Simulation summary

Li2Mg8Ni [C2/m]; r²SCAN; plasma frequency 5.68 eV; rms Fermi velocity ⟨v_F²⟩^(1/2) 8.45 ×10⁵ m/s; λ × ρ0 13.5 ×10⁻¹⁶ Ω m²; lowest free-carrier plasma energy 5.38 eV; maximum plasma energy ħω_p 6.19 eV; best-axis ρλ 11.8 ×10⁻¹⁶ Ω m²
ZrAl4C4 [P-3m1]; r²SCAN; worst-axis ρ0λ 517 ×10⁻¹⁶ Ω m²
ordered Sr1.5Ca0.5Ge [Ibam]; r²SCAN; electron effective mass me* along the b direction 0.31 m₀; electron effective mass along [001] 0.61 m₀; electron effective mass along the a axis 0.91 m₀
Fe2IrI8 [Cm]; r2SCAN+U+rVV10; electron occupation of the 3d subshell per iron atom 6.2; occupied Fe 3d band centre relative to the VBM -4.95 eV; electron occupation of the 5d subshell per iridium atom 7.8; occupied Ir 5d band centre relative to the VBM -2.34 eV; electron occupation of the 5p subshell per iodine atom 5.3; occupied I 5p band centre relative to the VBM -2.26 eV